Simulation summary

CaLaAuCu (#156)
functional: HSE06 hybrid DFT
formation energy per atom: -0.36 eV per atom

TiRuCN (#164)
functional: AM05
remark: doubtful: it includes the strain energy of another functional's geometry
formation energy per atom: -0.33 eV per atom